First-principles data

Within scalar-relativistic MP2, an isolated neutral Ba–Re atom pair (CM-frame energies, classical scattering off the repulsive wall of the lowest electronic state found) (remark: not checked against measurements; far from CCSD(T), as second order isn't enough) is found to have a MTCS at 100 eV of 5.67 Å² and a MTCS at 300 eV of 3.78 Å².
Within scalar-relativistic ωB97M-V, an isolated neutral H–Se atom pair (CM-frame energies, classical scattering off the repulsive wall of the lowest electronic state found) (remark: not checked against measurements) is found to have a MTCS at 100 eV of 0.908 Å², a MTCS at 300 eV of 0.394 Å², a MTCS at 1000 eV of 0.138 Å² and a MTCS at 3000 eV of 0.0438 Å².
an isolated neutral Al–Te atom pair (CM-frame energies, classical scattering off the repulsive wall of the lowest electronic state found) was studied in scalar-relativistic MP2 (remark: not checked against measurements; less sure, as one determinant describes the pair poorly), where its MTCS at 1000 eV equals 1.21 Å² and its MTCS at 3000 eV equals 0.572 Å².
Within scalar-relativistic CCSD(T), an isolated neutral Tc–Ir atom pair (CM-frame energies, classical scattering off the repulsive wall of the lowest electronic state found) (remark: not checked against measurements; less sure, as one determinant describes the pair poorly) is found to have a MTCS at 100 eV of 4.85 Å².
Within scalar-relativistic Hartree-Fock, the Li + Li system (two neutral atoms in free space) (CM-frame energies, classical scattering off the repulsive wall of the lowest electronic state found) (remark: not checked against measurements) is found to have a MTCS at 100 eV of 0.615 Å², a MTCS at 300 eV of 0.215 Å² and a MTCS at 1000 eV of 0.0493 Å².
an isolated neutral Be–Ga atom pair (CM-frame energies, classical scattering off the repulsive wall of the lowest electronic state found) was studied in scalar-relativistic LDA (remark: not checked against measurements), where its MTCS at 100 eV equals 1.85 Å², its MTCS at 300 eV equals 0.973 Å², its MTCS at 1000 eV equals 0.408 Å² and its MTCS at 3000 eV equals 0.160 Å².
Within scalar-relativistic r2SCAN, an isolated neutral Y–Pt atom pair (CM-frame energies, classical scattering off the repulsive wall of the lowest electronic state found) (remark: not checked against measurements) is found to have a MTCS at 100 eV of 4.93 Å², a MTCS at 300 eV of 3.31 Å², a MTCS at 1000 eV of 1.95 Å² and a MTCS at 3000 eV of 1.08 Å².
Within scalar-relativistic LDA, an isolated neutral Cd–Ta atom pair (CM-frame energies, classical scattering off the repulsive wall of the lowest electronic state found) (remark: not checked against measurements) is found to have a MTCS at 100 eV of 5.24 Å², a MTCS at 300 eV of 3.40 Å², a MTCS at 1000 eV of 1.99 Å² and a MTCS at 3000 eV of 1.13 Å².
an isolated neutral In–Sb atom pair (CM-frame energies, classical scattering off the repulsive wall of the lowest electronic state found) was studied in scalar-relativistic CCSD(T) (remark: not checked against measurements), where its MTCS at 100 eV equals 5.44 Å².
Within scalar-relativistic PBE0, an isolated neutral C–Ru atom pair (CM-frame energies, classical scattering off the repulsive wall of the lowest electronic state found) (remark: not checked against measurements) is found to have a MTCS at 100 eV of 2.29 Å², a MTCS at 300 eV of 1.43 Å², a MTCS at 1000 eV of 0.686 Å² and a MTCS at 3000 eV of 0.302 Å².
Within scalar-relativistic LDA, an isolated neutral C–K atom pair (CM-frame energies, classical scattering off the repulsive wall of the lowest electronic state found) (remark: not checked against measurements) is found to have a MTCS at 100 eV of 2.02 Å², a MTCS at 300 eV of 1.11 Å², a MTCS at 1000 eV of 0.448 Å² and a MTCS at 3000 eV of 0.173 Å².
Within scalar-relativistic CCSD(T), an isolated neutral S–Br atom pair (CM-frame energies, classical scattering off the repulsive wall of the lowest electronic state found) (remark: not checked against measurements) is found to have a MTCS at 100 eV of 3.83 Å², a MTCS at 300 eV of 2.23 Å² and a MTCS at 1000 eV of 1.08 Å².